According to TASK, near-interface oxygen vacancy in a-La2O3/a-SiO2 (a-La2O3 side, 5.8 Å from interface 2, site with 3 La nearest neighbors) (remark: one site in one model; the glass itself may hold the carrier; the same calculation in HSE06 missed its lab check) has a transition level above valence band of amorphous La2O3 (+1/0) of 4.03 eV.